Compound	Symmetry	System	Theory	Remark	Result
4H-silicon carbide	-	C on the Si site complexed with a F-on-C substitution, 4H phase, q = +3, Si and C lattice sites with 4 Si–C distances of 1.88–1.89 Å and 4 C–Si distances of 1.88–1.90 Å, respectively	r²SCAN	such values missed their lab check	ΔEB(C 1s) w.r.t. perfect bulk (initial-state approx., 1 atom, 1.3 Å from defect center) 4.93 eV; ΔEB(C 1s) w.r.t. perfect bulk (initial-state approx., 1 atom, 2.0 Å from defect center) 2.26 eV; ΔEB(C 1s) relative to the perfect crystal (initial state, mean of 2 atoms 2.1 Å from the defect centre) 2.37 eV; carbon 1s initial-state chemical shift in binding energy, referenced to the perfect lattice and averaged over the 2 atoms in the lower-valued of 2 distinct sets lying 3.2 Å from the centre of the defect 1.31 eV; C 1s BE(defective) − BE(pristine), initial state only, 2-atom mean for the higher-valued of 2 kinds of site at 3.2 Å from the defect centre 1.40 eV; ΔEB(C 1s) relative to the perfect crystal (initial state, mean of 2 atoms 4.0 Å from the defect centre) 1.19 eV
F-terminated α-quartz SiO2(0001) (9.7 F/nm²)	-	etch step (*O)2SiF2 + HF(g) + HF(g) → (*O)SiF3 + *OH + HF(g) (HF breaking the Si-O back bond, with a second HF as the proton's relay), simulation cell of 1.44 nm²	HSE06-D3(BJ)//r2SCAN+rVV10 with a ωB97M-V cluster correction	not checked against measurements; a better way to the gas may need less	energy required to desorb the volatile reaction product 0.25 eV
aluminum nitride (AlN)	-	N self-interstitial, charge 0, spin 1/2, about Cs symmetry, nucleus: Al with 4 N at 1.84 to 1.87 Å, 1.84 Å from the atom with the most spin	HSE	the isotropic part lacks core polarization	isotropic component of the aluminum-27 hyperfine interaction -22.1 MHz; ²⁷Al dipolar hyperfine coupling b (A∥ = a_iso + 2b) -0.68 MHz
amorphous SiCN:H dielectric whose H atomic fraction is 39% (represented by Si36N22C28H54)	-	reaction Si-H + HF → Si-F + H2 of one molecule with one Si-H bond, at one 1.5 Å bond picked for a low product, with the attacked Si bonded to 1 H, 2 N and 1 C, and the leaving H to 1 Si, in the product	r2SCAN+rVV10	the glass is a bond-switching model	QTAIM charge of the attacked Si center 3.07 e; net atomic charge of the molecule's F from Bader analysis -0.88 e
BaTiO3 perovskite	-	(001) epilayer on SrRuO3 with no strain relaxation, P4mm structure, pseudocubic coordinates with a ≤ b	PBEsol on r2SCAN+rVV10 geometries	not checked against measurements	site-averaged aa component of the O Born effective charge tensor -3.24 e; ⟨Z*bb⟩ of O -3.24 e; site-averaged BEC of O along c -2.64 e
GaN in the wurtzite structure with 2.08% of its cations and 2.08% of its nitrogen atoms removed to form compensating vacancies	-	no external stress, supercell composition Ga47N47	DFT-LDA	-	unit-cell edge length a 3.160 Å; lattice constant c 5.152 Å
the gas-phase ion-pair formation e⁻ + SnMe3(NC4H8) → SnMe3⁻ + NC4H8⁺ (rearranged) + e⁻	-	ligand: pyrrolidino	ωB97M-V//ωB97X-D3(BJ)	not checked against measurements	thermochemical threshold at 0 K 6.32 eV
amorphous InGaZnO4 quenched at 270 K/ps	-	In atom (bonded to 5 O; 3.86 Å from the defect) at an O vacancy (charge 0; the missing O was bonded to 2 In and 1 Ga; nearest metals Ga at 1.7 Å, In at 2.0 Å, In at 2.5 Å, Zn at 2.9 Å and In at 3.0 Å)	r²SCAN	not checked against measurements; a learned potential made the glass; with the core hole its sign may differ	ΔEB(In 1s, initial state) with respect to the pristine-film In average 0.06 eV; In 1s binding energy shift without final-state effects, relative to the same atom in the absence of the defect 0.07 eV
substitutional Mg impurity at a lattice site 1.9 Å beneath the (100) surface of Pd	-	-	BEEF-vdW on rescaled rev-vdW-DF2 geometries	the same calculation in rev-vdW-DF2 missed its lab check on pure metals	substitution energy of Mg for Pd relative to bulk Mg and bulk Pd -2.27 eV; E_seg (vs. equivalent site 3.9 Å deep, negative when this site is preferred) -0.10 eV
one bromine atom incorporated in delta-phase Ni2Si at the nickel lattice site 3.8 Å below the (100) surface terminated by nickel	-	c > a > b cell setting, Br does not stay on the site when relaxed	rev-vdW-DF2	-	height of Br relative to the top atomic plane of the clean surface -2.10 Å; shift of Br from its lattice site 1.69 Å; shortest d(Br–Ni) 2.30 Å; shortest d(Br–Si) 2.68 Å; Bader charge of the bromine atom -0.39 e; maximum host-atom displacement 1.16 Å
I atom transfer from adsorbed SiH3I to the Si-terminated CoSi2(111) surface, leaving SiH3*	-	-	rev-vdW-DF2	not checked against measurements	energy change of the surface reaction, each species adsorbed on its own -1.23 eV
gaseous WSCl⁺	-	triplet, cation of: chlorosulfidotungsten	ωB97M-V//ωB97X-D3(BJ)	the singlet is spin-contaminated, so the true gap is probably about twice this	S–T gap E_singlet − E_triplet (without ZPVE) 0.29 eV
N-doped Σ13 (431)[-111] symmetric tilt grain boundary in bcc Mo	-	areal solute density 1/1.01 nm⁻²	r²SCAN	not checked against measurements	EFS^seg (interstitial site in bulk Mo, solute unmoved by the cleavage, negative = binding) -2.20 eV
wurtzite ZnO with Mg on 25% of the cation sites, with the dopants filling adjacent basal planes in turn	-	stress-free, Zn36Mg12O48 cell, uniform polarization reversal through the layered hexagonal structure	DFT-LDA	not checked against measurements	activation barrier for ferroelectric switching 71.1 meV per formula unit; ΔE(reversed − initial), same dopant site occupancy 0.0 meV per formula unit
nickel monoaluminide (NiAl)	Pm-3m	Br at a vacancy trap on the Al sublattice, Br adjacent to 8 Ni and 6 Al, including the cost of creating the vacancy, HBr as Br source with H2 as by-product, elemental reservoir for the removed Al	PBEsol on rescaled r2SCAN geometries	not checked against measurements	energy of solution ΔE_sol (ZPE not included) 4.29 eV; solution energy including r2SCAN zero-point energy 4.28 eV
bare silicon (001) wafer surface, 2×1 reconstructed	-	reaction 2 Bi (top layer) → Bi2(g) + a dimer vacancy (desorption of a group V dimer) at the two atoms of one dimer (bare Bi and bare Bi), A = 2.36 nm² per surface cell	HSE06-D3(BJ)//r2SCAN+rVV10	not checked against measurements; its electronic state is in doubt	ΔE_rxn (separated products) 6.34 eV